F on C's site next to a vacancy of C in 4H-SiC (P63mc) was studied in r²SCAN, where its lowest energy found relative to the nearest-neighbour configuration for defects 4.35 Å apart in charge state +3 equals 1.20 eV and its lowest energy found relative to the nearest-neighbour configuration for defects 4.36 Å apart in charge state +3 equals 1.17 eV.
A defect pair of substitutional N and substitutional Sn in Ge was studied in r²SCAN, where its lowest energy found relative to the nearest-neighbour configuration for defects 4.01 Å apart in charge state +1 equals 0.46 eV, its lowest energy found relative to the nearest-neighbour configuration for defects 4.71 Å apart in charge state +1 equals 0.57 eV and its lowest energy found relative to the nearest-neighbour configuration for defects 5.68 Å apart in charge state +1 equals 0.53 eV.
Within r²SCAN, C on O's site next to Y on Zr's site in monoclinic ZrO2 (P21/c) is found to have a lowest energy found relative to the nearest-neighbour configuration for defects 4.63 Å apart in charge state -3 of -0.45 eV and a lowest energy found relative to the nearest-neighbour configuration for defects 4.94 Å apart in charge state -3 of -0.51 eV.
Within r²SCAN, a defect pair of a C atom occupying a S lattice site and an O atom occupying a S lattice site in 2H-WS2 (P63/mmc, no. 194) is found to have a lowest energy found relative to the nearest-neighbour configuration for defects 4.44 Å apart in charge state -2 of -0.08 eV and a lowest energy found relative to the nearest-neighbour configuration for defects 4.74 Å apart in charge state -2 of -0.01 eV.
Within r²SCAN, a defect pair of a Ca atom occupying a Ga lattice site and a Sn atom occupying a Ga lattice site in GaN is found to have a lowest energy found relative to the nearest-neighbour configuration for defects 4.5 Å apart in charge state 0 of 0.11 eV.
Within r²SCAN, a defect pair of a N atom occupying an O lattice site and a vacant O site in alpha-SnO is found to have a lowest energy found relative to the nearest-neighbour configuration for defects 3.81 Å apart in charge state +1 of 0.12 eV and a lowest energy found relative to the nearest-neighbour configuration for defects 4.94 Å apart in charge state +1 of 0.37 eV.
A defect pair of a C atom occupying an O lattice site and an In atom occupying a Hf lattice site in monoclinic HfO2 was studied in r²SCAN, where its lowest energy found relative to the nearest-neighbour configuration for defects 3.84 Å apart in charge state -3 equals 0.09 eV, its lowest energy found relative to the nearest-neighbour configuration for defects 4.02 Å apart in charge state -3 equals 0.17 eV, its lowest energy found relative to the nearest-neighbour configuration for defects 4.24 Å apart in charge state -3 equals 0.10 eV, its lowest energy found relative to the nearest-neighbour configuration for defects 4.36 Å apart in charge state -3 equals 0.08 eV, its lowest energy found relative to the nearest-neighbour configuration for defects 4.45 Å apart in charge state -3 equals 0.13 eV and its lowest energy found relative to the nearest-neighbour configuration for defects 4.49 Å apart in charge state -3 equals 0.23 eV.
A defect pair of a Be atom occupying a B lattice site and a C atom occupying a B lattice site in BN (F-43m, no. 216) was studied in r²SCAN, where its lowest energy found relative to the nearest-neighbour configuration for defects 3.61 Å apart in charge state 0 equals 0.22 eV.
A defect pair of a Zr atom occupying a La lattice site and a vacant O site in A-La2O3 was studied in r²SCAN, where its lowest energy found relative to the nearest-neighbour configuration for defects 3.68 Å apart in charge state +3 equals 0.64 eV, its lowest energy found relative to the nearest-neighbour configuration for defects 4.59 Å apart in charge state +3 equals 0.68 eV, its lowest energy found relative to the nearest-neighbour configuration for defects 4.64 Å apart in charge state +3 equals 0.85 eV and its lowest energy found relative to the nearest-neighbour configuration for defects 5.39 Å apart in charge state +3 equals 0.55 eV.
Within r²SCAN, a defect pair of a F atom occupying an O lattice site and a P atom occupying a Si lattice site in sinoite (Si2N2O) is found to have a lowest energy found relative to the nearest-neighbour configuration for defects 3.34 Å apart in charge state +2 of -0.58 eV, a lowest energy found relative to the nearest-neighbour configuration for defects 3.69 Å apart in charge state +2 of -0.64 eV, a lowest energy found relative to the nearest-neighbour configuration for defects 3.76 Å apart in charge state +2 of -0.66 eV and a lowest energy found relative to the nearest-neighbour configuration for defects 4.0 Å apart in charge state +2 of -0.68 eV.
A defect pair of a F atom occupying an O lattice site and a F atom occupying an O lattice site in corundum (Al2O3) was studied in r²SCAN, where its lowest energy found relative to the nearest-neighbour configuration for defects 3.79 Å apart in charge state +2 equals 0.14 eV, its lowest energy found relative to the nearest-neighbour configuration for defects 3.96 Å apart in charge state +2 equals -0.11 eV and its lowest energy found relative to the nearest-neighbour configuration for defects 4.34 Å apart in charge state +2 equals -0.05 eV.
Within r²SCAN, a defect pair of a Se atom occupying a S lattice site and a W atom occupying a Mo lattice site in molybdenite (MoS2) (P63/mmc, no. 194) is found to have a lowest energy found relative to the nearest-neighbour configuration for defects 3.98 Å apart in charge state 0 of -0.03 eV, a lowest energy found relative to the nearest-neighbour configuration for defects 4.61 Å apart in charge state 0 of -0.03 eV and a lowest energy found relative to the nearest-neighbour configuration for defects 5.08 Å apart in charge state 0 of -0.03 eV.
F on O's site next to Sn on Ga's site in beta-Ga2O3 (C2/m) was studied in r²SCAN, where its lowest energy found relative to the nearest-neighbour configuration for defects 3.53 Å apart in charge state +2 equals -0.38 eV, its lowest energy found relative to the nearest-neighbour configuration for defects 3.65 Å apart in charge state +2 equals -0.46 eV and its lowest energy found relative to the nearest-neighbour configuration for defects 4.4 Å apart in charge state +2 equals -0.45 eV.
Within r²SCAN, a defect pair of a B atom occupying a Si lattice site and a vacant Ge site in zinc-blende SiGe (modeled as an ordered alloy) (remark: B_Si–v_Ge(-1) can rearrange into a lower defect) is found to have a lowest energy found relative to the nearest-neighbour configuration for defects 4.6 Å apart in charge state -1 of 0.22 eV.
A defect pair of an Ag atom occupying a Cd lattice site and a Cl atom occupying a Te lattice site in CdTe was studied in r²SCAN, where its lowest energy found relative to the nearest-neighbour configuration for defects 5.44 Å apart in charge state 0 equals 0.23 eV.
A defect pair of a vacant Zn site and a vacant Zn site in InGaZnO4 (P2/m, no. 10) (modeled as an ordered alloy) was studied in r²SCAN (remark: v_Zn–v_Zn(-4) may not be converged; v_Zn–v_Zn can rearrange into a lower defect), where its lowest energy found relative to the nearest-neighbour configuration for defects 4.61 Å apart in charge state -4 equals -0.10 eV and its lowest energy found relative to the nearest-neighbour configuration for defects 4.68 Å apart in charge state -4 equals 0.02 eV.